DFT results

Q: What does r2SCAN+U give for triclinic Mn2MoO6 (space group P-1, triclinic)?
A: The maximum local magnetic moment is 4.09 Bohr magnetons, the saturation magnetization is 0.00 T and the ferromagnetic stabilization energy relative to the lowest competing magnetic order is -2 meV per magnetic atom.

Task: estimate the r2SCAN+U result for monoclinic NiIr2O5 (space group Cc, monoclinic).
Answer: maximum local magnetic moment 1.63 Bohr magnetons, saturation magnetization 0.00 T and ferromagnetic stabilization energy relative to the lowest competing magnetic order -20 meV per magnetic atom